| Formula | Space group | System | Theory | Remark | γ_surf [J m-2] |
|---|---|---|---|---|---|
| tetragonal VMn2Zn(110) surface | No. 123 | 8.2 Å film | r²SCAN | doubtful | 1.77 |
| rhombohedral Cd2Hg2STe3(11-20) surface | No. 160 | 6.7 Å film | GGA-PBEsol | - | 0.22 |